Calculated properties

| Compound | Space group | Method | Remark | Result |
|---|---|---|---|---|
| K3Ce3HgSe8 | C2/m | r²SCAN+rVV10 | - | magnetization M 0.07 Bohr magnetons per atom |
| BaLuCuS3 | Cmcm | r2SCAN meta-GGA | - | average Bader charge of Ba 1.49 e; average Bader charge of Lu 1.97 e; average Bader charge of Cu 0.41 e; average Bader charge of S -1.29 e |
| YZnAl | P6̄m2 | r2SCAN meta-GGA | - | L* 72; CIELAB a* (+ red, − green) 6; b* 7; C*_ab 9 |
| C6H18FeHgN4S5Sb2 | P-1 | r²SCAN+rVV10 | - | formation enthalpy -0.22 eV/atom |
| Sc₂RuC₂ | P4/mbm | r2SCAN meta-GGA | - | bulk modulus B 212 GPa |
| HfTa₂N | P4/nmm | r2SCAN meta-GGA | - | mean Bader atomic volume of hafnium 12.4 Å3; mean Bader atomic volume of tantalum 18.0 Å3; mean Bader atomic volume of nitrogen 12.0 Å3 |
| C₁₂H₁₉NO₆ | P2₁ | r²SCAN+rVV10 | - | hole effective mass along the b axis 1.5 m_0; effective mass of holes in the c direction 12 m_0 |
| InSiP₃ | Pnma | r2SCAN meta-GGA | - | computed bandgap 0.17 eV |
| Nb₆RuPd | Pm3̄ | r2SCAN meta-GGA | - | real dielectric function ε_1(633 nm) -12; imaginary dielectric function ε_2(633 nm) 37 |
| Y₂Ir₂Cu | Immm | r2SCAN meta-GGA | - | bare intraband plasma frequency ħω_p 3.96 eV; lowest principal unscreened plasma frequency 3.77 eV; lowest bulk plasmon energy 13.15 eV; percentage of solar radiation absorbed by an opaque slab 46 %; luminous transmittance of a 10 nm thick film 29 %; spectral width of the indefinite-permittivity range 0.00 eV |
| TlPr(SeO4)2 | R-3 | r2SCAN meta-GGA | 4f levels left out | E above hull 0.0 meV/atom; ρ_calc 5.20 g/cm³; E_form (SOC) -1.433 eV/atom |
| NaReCl₆ | C2/m | r²SCAN+rVV10 shifted to the HSE06 gap | - | principal index of refraction at λ = 589 nm with vibration direction 17° from c 1.67; refractive index at 589 nm in a direction 41° from the b axis 2.00; real part of the refractive index at 589 nm with the electric field 37° off the a axis 2.39 |
| ScPt₃Ga₂ | P6₃/mmc | r2SCAN meta-GGA | - | bulk modulus B 172 GPa |
| CdCrO₃ | P1̄ | r²SCAN+U shifted to the HSE06 gap | - | refractive index at 589 nm in a direction 62° from the b axis 2.54; refractive index at 589 nm in a direction 41° from the b axis 2.80; real part of the refractive index at 589 nm with the electric field 10° off the a axis 3.40 |
| Ag₂Mg₃Cl₈ | C2/m | r²SCAN shifted to the HSE06 gap | - | long-wavelength index of refraction 1.75; high-frequency relative permittivity 3.07; refractive index at a wavelength of 589 nm 1.78; optical birefringence (λ → ∞) 0.023; refractive-index anisotropy at 589 nm 0.026; V_d 45 |
| La₂AuGa₇ | P4mm | r2SCAN meta-GGA | - | DOS at E_F 0.27 per eV per atom |
| ErAu3 | Pmmn | r2SCAN meta-GGA | - | mean Bader atomic volume of erbium 14.0 Å3; mean Bader atomic volume of gold 21.1 Å3 |
| ordered Hf₀.₅Zr₀.₅N | R3̄m | r2SCAN meta-GGA | - | mean Bader atomic volume of hafnium 10.8 Å3; mean Bader atomic volume of zirconium 11.8 Å3; mean Bader atomic volume of nitrogen 12.3 Å3 |
| KBa₂ReO₆ | P2₁/c | r2SCAN meta-GGA | - | O 2p orbital occupancy per atom 5.1; occupied O 2p band center relative to the valence band maximum -1.81 eV |
| AgZn₃Al₃ | P6₃/m | r2SCAN meta-GGA | - | Drude plasma frequency 7.37 eV; RMS Fermi velocity 9.38 ×10⁵ m/s; product of resistivity and mean free path 9.26 ×10⁻¹⁶ Ω m²; smallest intraband plasma frequency 6.76 eV; largest principal plasma frequency 8.46 eV; ρ × λ (best axis) 7.34 ×10⁻¹⁶ Ω m² |
| SrTaO₂N | Ama2 | r2SCAN meta-GGA | - | m_e* along c 0.39 m_0; m_e* along b 0.41 m_0; effective mass of electrons along the crystallographic a axis 1.3 m_0 |
| Zr₈Bi₂S | C2/m | r2SCAN meta-GGA | - | rigidity modulus 48.5 GPa; elastic modulus (E) 126 GPa; Poisson's coefficient ν 0.30; ρ_calc 7.76 g/cm³; B 105 GPa; universal anisotropy index A^U 0.78 |
| CoVSe₃ | Ama2 | r²SCAN+rVV10 | - | principal EFG component V_zz at the Co site -5.45 ×10²¹ V/m²; EFG asymmetry parameter η at the Co site 0.48; unsigned quadrupole coupling constant (QCC) of Co 55.4 MHz; highest pure quadrupole resonance frequency of cobalt 11.6 MHz; principal EFG component V_zz at the V site 4.80 ×10²¹ V/m²; EFG asymmetry parameter η at the V site 0.21 |
| Ag₂TeSe₄ | Pbam | r²SCAN+rVV10 | - | reflectance at 450 nm 44 %; reflectance at 550 nm 47 %; reflectance at 633 nm 50 %; reflectance at 650 nm 50 % |